Computed values

Crystal & Symmetry & Method & Remark & Result \\
\hline
Y2MnFeO6 & P2_1/c, #14 & r2SCAN+U & - & density 5.65 g/cm³; energy above competing phases 20 meV/atom \\
Zn2PtO4 & Imma, #74 & r2SCAN & - & volume 11 Å³ per atom \\
Li2Rh4ZnGa & P4/mmm, #123 & r2SCAN & - & energy above competing phases 53 meV/atom \\
LiMgNiTeO6 & P1, #1 & r2SCAN+U & the magnetic order is undecided & largest atomic moment 0.97 μB; magnetisation 0.11 T; lead of parallel spins over the best other order 1 meV per magnetic atom \\